Calculated properties

Crystal  Symmetry  System  Functional  Remark  Result
RbFeI3  P63/mmc  spins up-up-down-down  LDA  -  density of states N(E) averaged over approximately E_F ± 0.4 eV 0.736 states/eV per atom; maximum atom-resolved spin moment 3.285 Bohr magnetons; energy relative to the FM-initialized state -1.504 meV per Fe atom
Nb8 Ta1 Zr3  R3m  +0.5% equibiaxial strain in (10-10)  HSE06  -  density of states N(E) averaged over approximately E_F ± 0.4 eV 1.286 states/eV per atom; strain-induced change in total energy 0.250 meV per atom; mean in-plane stress (negative in compression) 0.465 GPa
As2 Hf1 Ti2 Zr1  I4mm  -  PBEsol  -  density of states N(E) averaged over approximately E_F ± 0.4 eV 0.581 states/eV per atom
TaMo6Cr  Cm  -  HSE12s  -  density of states N(E) averaged over approximately E_F ± 0.4 eV 0.417 states/eV per atom
Ga3 In5 Te8  P3m1  in the In5Ga3Se8 lattice  rev-vdW-DF2  -  density of states N(E) averaged over approximately E_F ± 0.4 eV 0.080 states/eV per atom
O9 Sr3 Ta2 Ti1  P-3m1  uniaxial strain ε = -2.4% along [11-20]  HSE06  -  density of states N(E) averaged over approximately E_F ± 0.4 eV 0.193 states/eV per atom; strain-induced change in total energy 5.397 meV per atom; uniaxial stress σ (positive in tension) -5.769 GPa
CrAu3  P63/mmc  spins up-down-up-down  rMS-RPBEl  -  density of states N(E) averaged over approximately E_F ± 0.4 eV 0.508 states/eV per atom; maximum atom-resolved spin moment 3.816 Bohr magnetons; ΔE relative to the FM-initialised state -10.11 meV per Cr atom
Au5 Mg3 Pd1 Zn3  Imm2  -  HSE06  -  density of states N(E) averaged over approximately E_F ± 0.4 eV 0.225 states/eV per atom
Cr2 Mo1 Zn12  I4/m  in the Cr2MoAu12 lattice  LDA  doubtful: the average over energy may be far from the value at the Fermi level itself, and can even change the other way  density of states N(E) averaged over approximately E_F ± 0.4 eV 0.532 states/eV per atom
PbSn2HgSe4  P2/m  -  LDA  -  density of states N(E) averaged over approximately E_F ± 0.4 eV 0.304 states/eV per atom
Al1 Fe1 Ir6  P4/mmm  uud state  SOGGA  -  density of states N(E) averaged over approximately E_F ± 0.4 eV 0.949 states/eV per atom; electron spin polarization in an energy window around E_F 5.45 %; maximum atom-resolved spin moment 2.250 Bohr magnetons
C6 Mo3 Ti2 W1  P-3m1  -  r2SCAN+SOC  -  density of states N(E) averaged over approximately E_F ± 0.4 eV 0.443 states/eV per atom
Ga1 Mn1 Ru2  R-3m  -0.75% equibiaxial strain in (10-10)  r²SCAN  -  density of states N(E) averaged over approximately E_F ± 0.4 eV 0.512 states/eV per atom; maximum atom-resolved spin moment 3.040 Bohr magnetons; strain-induced change in total energy 2.176 meV per atom; mean in-plane stress (negative in compression) -3.626 GPa
Ag8 In3 Sn1  R3m  -  r²SCAN  -  density of states N(E) averaged over approximately E_F ± 0.4 eV 0.326 states/eV per atom
Mo1 Nb1 S8 W2  P3m1  -  r²SCAN  -  density of states N(E) averaged over approximately E_F ± 0.4 eV 0.195 states/eV per atom
Al1 As4 Ga6 N3  R3m  in the Ga6AlN3P4 lattice  PBEsol  -  density of states N(E) averaged over approximately E_F ± 0.4 eV 0.097 states/eV per atom